DFT results

Within PBEsol+SOC, an isolated sheet of TiGePTe2 (-2% biaxial strain in its plane) is found to have a mean density of states in a window of roughly ±0.2 eV centred on EF of 0.500 states/eV per atom.
Within vdW-DF-C09, zinc-blende CdSe in F-43m (-3% uniaxial strain along [001]) is found to have a frequency of the lowest Γ-point optical mode (negative values denote imaginary frequencies) of 175.5 1/cm.
zirconium(IV) silicate in Cmmm was studied in DFT-PBE, where its θD^el equals 758.4 K. Experimentally, ZrSiO4 (zircon, I41/amd) has a Debye temperature of 725 K (from elastic constants set iii).
Au3InBi in P2/m (-3% biaxial strain in the (001) plane) was studied in DFT-PBEsol, where its a equals 5.837 Å, its lattice parameter b equals 4.619 Å, its c-axis length equals 8.189 Å, its calculated density equals 13.76 g/cm³, its mean NN distance equals 2.799 Å and its distance from gold to the closest atom in its first coordination shell equals 2.738 Å.
Within PET-OMat-S (machine-learned potential), Mn5FeSn2 in Amm2 is found to have a bulk modulus B of 113 GPa.
Within DFT-PBE, cobalt monosilicide in P63/mmc is found to have a mean atomic volume of 12.4 Å³/atom.
GaAlAsSb in R3m was studied in DFT-PBEsol, where its computed Eg^dir equals 0.410 eV.
Within EAM (force field), copper is found to have a Hill-averaged shear modulus GH of 47.95 GPa, a modulus of elasticity (Hill average) of 128.9 GPa, a C11 of 170.0 GPa, a C12 of 121.8 GPa and a C44 of 75.79 GPa. Experiment gives it a shear modulus of 48 GPa (bulk), a Young's modulus of 123 GPa (fcc), a C11 of 170 GPa (fcc, single crystal, 298 K), a C12 of 121.4 GPa (fcc) and a C44 of 75.4 GPa (single crystal, 298 K, adiabatic).